DFT results

1. La3Ga3Al2SnO14 in P321: r2SCAN meta-GGA calculated density 5.62 g/cm^3, energy relative to competing phases 17 meV per atom, cohesion energy 5.98 eV per atom
2. monoclinic GaCaF5 in C2/c, non-spin-polarized: r2SCAN+U calculated density 3.48 g/cm^3
3. orthorhombic Re2TlKO8 in Pmn21: r2SCAN meta-GGA calculated density 5.92 g/cm^3, energy relative to competing phases 17 meV per atom, cohesion energy 5.24 eV per atom
4. hexagonal Al3AsS6 in P63: r2SCAN meta-GGA calculated density 2.33 g/cm^3, cohesion energy 4.08 eV per atom
5. tetragonal Th2Si in I4/m: r2SCAN meta-GGA calculated density 9.99 g/cm^3, cohesion energy 6.07 eV per atom, N(EF) 0.634 per eV per atom
6. rhombohedral Al2BiLaO6 in R3: r2SCAN meta-GGA calculated density 7.55 g/cm^3, energy relative to competing phases 34 meV per atom, cohesion energy 5.98 eV per atom
7. rhombohedral Ni2Sm2Ca in R-3m: r2SCAN meta-GGA calculated density 5.47 g/cm^3, energy relative to competing phases 44 meV per atom, N(EF) 1.00 per eV per atom
8. tetragonal Be2H2Se in I-42d: r2SCAN meta-GGA calculated density 3.07 g/cm^3, energy relative to competing phases 78 meV per atom, cohesion energy 3.31 eV per atom
9. SrAgAl4Si2 in R-3m: r2SCAN meta-GGA calculated density 3.55 g/cm^3, energy relative to competing phases 11 meV per atom, cohesion energy 3.77 eV per atom, N(EF) 0.17 per eV per atom
10. monoclinic SnTiS4 in P2/m: rev-vdW-DF2 calculated density 3.87 g/cm^3, energy relative to competing phases 77 meV per atom, N(EF) 0.18 per eV per atom
11. rhombohedral Y2Gd2O4TeF2 in R-3m: r2SCAN meta-GGA calculated density 6.79 g/cm^3, energy relative to competing phases 51 meV per atom, cohesion energy 6.57 eV per atom
12. cubic BiRh6La12 in Im-3: r2SCAN meta-GGA calculated density 7.31 g/cm^3, energy relative to competing phases 24 meV per atom, cohesion energy 5.01 eV per atom, N(EF) 0.57 per eV per atom
13. monoclinic ordered Cd0.5Zn0.5As2 in P21/c: r2SCAN+rVV10 calculated density 5.30 g/cm^3, energy relative to competing phases 34 meV per atom, cohesion energy 2.67 eV per atom
14. rhombohedral NbAgN2 in R-3m: r2SCAN+rVV10 calculated density 7.12 g/cm^3, energy relative to competing phases 237 meV per atom, cohesion energy 5.41 eV per atom
15. orthorhombic Fe2CuSe3 in Pnma: r2SCAN meta-GGA calculated density 5.33 g/cm^3, energy relative to competing phases 36 meV per atom, cohesion energy 3.84 eV per atom
16. cuprite Cu2O: r2SCAN meta-GGA calculated density 6.15 g/cm^3, energy relative to competing phases 36 meV per atom; vs measured: density = 6 g/cm³ (cubic)
17. tetragonal TiZnBi2O6 in I4mm: r2SCAN+U calculated density 7.82 g/cm^3
18. TaSb2 in C2/m: r2SCAN+rVV10 calculated density 10.46 g/cm^3, energy relative to competing phases -69 meV per atom, cohesion energy 4.85 eV per atom, N(EF) 0.11 per eV per atom
19. MgPdPtSb in F-43m: r2SCAN+rVV10 calculated density 10.95 g/cm^3, energy relative to competing phases 118 meV per atom, cohesion energy 4.36 eV per atom, N(EF) 0.34 per eV per atom
20. K2LiTaSe2S2 in Fmm2: r2SCAN+rVV10 calculated density 3.92 g/cm^3, energy relative to competing phases 29 meV per atom, cohesion energy 4.26 eV per atom
21. β-BaB4O7: r2SCAN meta-GGA calculated density 4.55 g/cm^3, energy relative to competing phases -13 meV per atom, cohesion energy 6.70 eV per atom; vs measured: BaB4O7 (monoclinic, P21/c): density = 3.57 g/cm³ (single crystal)
22. orthorhombic Hf3O2S4 in Pnnm: r2SCAN+rVV10 calculated density 7.24 g/cm^3, energy relative to competing phases 91 meV per atom, cohesion energy 6.64 eV per atom
23. monoclinic Zn2SrSb2 in C2/m: r2SCAN+rVV10 calculated density 5.90 g/cm^3, cohesion energy 2.70 eV per atom, N(EF) 0.024 per eV per atom
24. trigonal In5YN6 in P3m1: r2SCAN meta-GGA calculated density 6.64 g/cm^3, cohesion energy 4.10 eV per atom
25. tetragonal CsZr4O16As3 in P-42m: r2SCAN meta-GGA calculated density 2.77 g/cm^3, energy relative to competing phases 78 meV per atom, cohesion energy 5.80 eV per atom
26. rhombohedral Li3BO in R-3m: r2SCAN meta-GGA calculated density 1.94 g/cm^3, energy relative to competing phases 33 meV per atom, cohesion energy 4.00 eV per atom, N(EF) 0.04 per eV per atom
27. trigonal Mo4Hf3S14 in P312: r2SCAN+rVV10 calculated density 5.19 g/cm^3, energy relative to competing phases 14 meV per atom, cohesion energy 5.48 eV per atom
28. tetragonal VO5P in P4/nmm: r2SCAN meta-GGA calculated density 3.26 g/cm^3, energy relative to competing phases 17 meV per atom, cohesion energy 5.60 eV per atom
29. K2GaAlSn4 in Cc: r2SCAN meta-GGA calculated density 4.60 g/cm^3, energy relative to competing phases 11 meV per atom, cohesion energy 2.86 eV per atom
30. trigonal BiTlBa in P3m1: r2SCAN+rVV10 calculated density 8.14 g/cm^3, energy relative to competing phases -14 meV per atom, cohesion energy 3.13 eV per atom
31. rhombohedral Sc2NaB2O2 in R-3m: r2SCAN meta-GGA calculated density 3.60 g/cm^3, energy relative to competing phases 89 meV per atom, cohesion energy 5.96 eV per atom, N(EF) 0.17 per eV per atom
32. rhombohedral CeSbNTe2 in R-3m: r2SCAN meta-GGA calculated density 6.51 g/cm^3, energy relative to competing phases 66 meV per atom, cohesion energy 4.06 eV per atom